Simulation summary

Task: estimate the r2SCAN+rVV10 with independent particles and HSE06's gap, at long wavelengths result for Rb$_{2}$HgCl$_{4}$ [P4/mmm].
Answer: static birefringence Δn (IPA) 0.153 and static refractive index in the independent-particle approximation 1.69

Q: What does r2SCAN+rVV10 with independent particles and r2SCAN+rVV10's gap, at long wavelengths give for Na$_{5}$AuSb$_{2}$ [R-3m]?
A: The static birefringence Δn (IPA) is 1.076 and the static refractive index in the independent-particle approximation is 3.05.

Q: What does r2SCAN with independent particles and HSE06's gap, at long wavelengths give for InAlSiS$_{4}$ [Fdd2]?
A: The static birefringence Δn (IPA) is 0.078 and the static refractive index in the independent-particle approximation is 2.30.

Task: estimate the r2SCAN with independent particles and HSE06's gap, at long wavelengths result for CaZnTi$_{2}$O$_{6}$ [P4$_{2}$mc].
Answer: static birefringence Δn (IPA) 0.027 and static refractive index in the independent-particle approximation 2.28

Q: What does r2SCAN+rVV10 with independent particles and HSE06's gap, at long wavelengths give for SeBr$_{2}$Cl$_{2}$ [I-42m]?
A: The static birefringence Δn (IPA) is 0.143 and the static refractive index in the independent-particle approximation is 2.32.

Task: estimate the r2SCAN+rVV10 with independent particles and HSE06's gap, at long wavelengths result for Cd$_{2}$CSe$_{2}$Br$_{4}$ [P2/m].
Answer: static birefringence Δn (IPA) 0.542 and static refractive index in the independent-particle approximation 2.07

Task: estimate the r2SCAN+rVV10 with independent particles and HSE06's gap, at long wavelengths result for K$_{3}$NaHfTe$_{4}$ [Pnma].
Answer: static birefringence Δn (IPA) 0.025 and static refractive index in the independent-particle approximation 2.18

Q: What does r2SCAN with independent particles and HSE06's gap, at long wavelengths give for LiCaAl3N4 [I41/a]?
A: The static birefringence Δn (IPA) is 0.045 and the static refractive index in the independent-particle approximation is 2.08.

Task: estimate the r2SCAN+rVV10 with independent particles and HSE06's gap, at long wavelengths result for Nb$_{2}$O$_{2}$Cl$_{3}$F [C2].
Answer: static birefringence Δn (IPA) 0.449 and static refractive index in the independent-particle approximation 2.20

Task: estimate the r2SCAN with independent particles and HSE06's gap, at long wavelengths result for Ca$_{11}$Si$_{4}$O$_{18}$S [I4/mmm].
Answer: static birefringence Δn (IPA) 0.015 and static refractive index in the independent-particle approximation 1.75
Experiment gives Ca11Si4O18S (jasmundite, I-4m2) a refractive index of 1.75 (at 589 nm).

Task: estimate the r2SCAN with independent particles and G0W0's gap, at long wavelengths result for As$_{8}$O$_{11}$ [P1].
Answer: static birefringence Δn (IPA) 0.072 and static refractive index in the independent-particle approximation 1.92

Q: What does r2SCAN+rVV10 with independent particles and HSE06's gap, at long wavelengths give for GaBr$_{2}$ (gallium dibromide) [Pnna]?
A: The static birefringence Δn (IPA) is 0.040 and the static refractive index in the independent-particle approximation is 2.03.

Q: What does r2SCAN with independent particles and G0W0's gap, at long wavelengths give for SbPO$_{4}$ (antimony phosphate) [P2$_{1}$/m]?
A: The static birefringence Δn (IPA) is 0.094 and the static refractive index in the independent-particle approximation is 1.76.

Task: estimate the r2SCAN+rVV10 with independent particles and HSE06's gap, at long wavelengths result for Cs$_{2}$PdBr$_{4}$ (cesium tetrabromopalladate(II)) [P4/mmm].
Answer: static birefringence Δn (IPA) 0.203 and static refractive index in the independent-particle approximation 1.77

Task: estimate the r2SCAN with independent particles and G0W0's gap, at long wavelengths result for NbO(PO4) [Imm2].
Answer: static birefringence Δn (IPA) 0.112 and static refractive index in the independent-particle approximation 1.89

Task: estimate the r2SCAN with independent particles and optB86b-vdW's gap, at long wavelengths result for Bi(NH$_{2}$)S [Immm].
Answer: static birefringence Δn (IPA) 2.508 and static refractive index in the independent-particle approximation 3.55

Task: estimate the r2SCAN+rVV10 with independent particles and HSE06's gap, at long wavelengths result for Zn$_{3}$In$_{2}$Se$_{6}$ [R3].
Answer: static birefringence Δn (IPA) 0.012 and static refractive index in the independent-particle approximation 2.56

Q: What does r2SCAN+rVV10 with independent particles and HSE06's gap, at long wavelengths give for RaTeI [C2/m]?
A: The static birefringence Δn (IPA) is 0.626 and the static refractive index in the independent-particle approximation is 2.68.

Q: What does r2SCAN with independent particles and HSE06's gap, at long wavelengths give for RbInClF$_{3}$ [Cmcm]?
A: The static birefringence Δn (IPA) is 0.091 and the static refractive index in the independent-particle approximation is 1.52.

Q: What does r2SCAN+rVV10 with independent particles and HSE06's gap, at long wavelengths give for ZnP$_{3}$S$_{3}$ [P-1]?
A: The static birefringence Δn (IPA) is 0.537 and the static refractive index in the independent-particle approximation is 2.64.

Task: estimate the r2SCAN with independent particles and HSE06's gap, at long wavelengths result for MgTi5As2O16 [Cmmm].
Answer: static birefringence Δn (IPA) 0.203 and static refractive index in the independent-particle approximation 2.26

Task: estimate the r2SCAN+rVV10 with independent particles and HSE06's gap, at long wavelengths result for K$_{2}$BaSnTe$_{4}$ [I-42m].
Answer: static birefringence Δn (IPA) 0.045 and static refractive index in the independent-particle approximation 2.55

Task: estimate the r2SCAN with independent particles and HSE06's gap, at long wavelengths result for B4P4N4Se3 [C2/m].
Answer: static birefringence Δn (IPA) 0.088 and static refractive index in the independent-particle approximation 2.10

Q: What does r2SCAN with independent particles and r2SCAN's gap, at long wavelengths give for Ag2MgGeS4 [I-4]?
A: The static birefringence Δn (IPA) is 0.043 and the static refractive index in the independent-particle approximation is 2.48.

Q: What does r2SCAN+rVV10 with independent particles and HSE06's gap, at long wavelengths give for Au$_{3}$Sc$_{2}$InO$_{6}$ [P6$_{3}$/mcm]?
A: The static birefringence Δn (IPA) is 0.237 and the static refractive index in the independent-particle approximation is 2.43.

Task: estimate the r2SCAN+rVV10 with independent particles and HSE06's gap, at long wavelengths result for Ge$_{2}$ICl$_{3}$ [P2$_{1}$/m].
Answer: static birefringence Δn (IPA) 0.302 and static refractive index in the independent-particle approximation 2.27

Task: estimate the r2SCAN+rVV10 with independent particles and HSE06's gap, at long wavelengths result for LiCaP [P4/nmm].
Answer: static birefringence Δn (IPA) 0.002 and static refractive index in the independent-particle approximation 2.68

Q: What does r2SCAN with independent particles and optB86b-vdW's gap, at long wavelengths give for TaI$_{2}$Cl$_{2}$ [Immm]?
A: The static birefringence Δn (IPA) is 0.303 and the static refractive index in the independent-particle approximation is 2.61.

Q: What does r2SCAN+rVV10 with independent particles and G0W0's gap, at long wavelengths give for NaBa$_{3}$SiSb [Pmn2$_{1}$]?
A: The static birefringence Δn (IPA) is 0.170 and the static refractive index in the independent-particle approximation is 3.42.

Task: estimate the r2SCAN with independent particles and HSE06's gap, at long wavelengths result for SbB$_{3}$O$_{6}$ [C2].
Answer: static birefringence Δn (IPA) 0.154 and static refractive index in the independent-particle approximation 1.79

Q: What does r2SCAN+rVV10 with independent particles and HSE06's gap, at long wavelengths give for Sr$_{3}$ScSbSe$_{3}$ [P4/mmm]?
A: The static birefringence Δn (IPA) is 0.854 and the static refractive index in the independent-particle approximation is 3.15.

Q: What does r2SCAN with independent particles and HSE06's gap, at long wavelengths give for AsCl$_{5}$ (arsenic pentachloride) [Pmmn]?
A: The static birefringence Δn (IPA) is 0.091 and the static refractive index in the independent-particle approximation is 1.78.